Simulation summary

We ran DFT (PBE) on Ti6Nb7Mo3Cu2 (P4mm) (compare: mixture) and found that its V_atom (PBE) is 16.61 Å³/atom and its GGA-PBE formation energy E_form is -0.050 eV atom⁻¹.

We ran DFT (PBE) on Ta8HgSe (P4mm) (compare: mixture) and found that its V_atom (PBE) is 19.35 Å³/atom and its GGA-PBE formation energy E_form is -0.051 eV atom⁻¹.